PbHg₂MgTe₃S (P1); DFT-PBEsol (remark: doubtful: the cell and its end members may not have kept one structure); energy of mixing from PbHg2MgTe4 and PbHg2MgS4 in the I-4 structure: -9.070 meV/atom